Simulation summary

Task: estimate the DFT (r2SCAN) result for an O atom (bonded to 1 In, 2 Ga and 1 Zn; 3.66 Å from the defect) at an O vacancy (charge +2; the missing O was bonded to 2 In and 2 Zn; nearest metals Zn at 2.1 Å, In at 2.3 Å, In at 2.4 Å, Zn at 2.6 Å and Ga at 3.2 Å) in amorphous InGaZnO4 (remark: such values missed their lab check; a learned potential made the glass).
Answer: C_Q(¹⁷O) 3.27 MHz and asymmetry ηQ of the quadrupole coupling tensor 0.35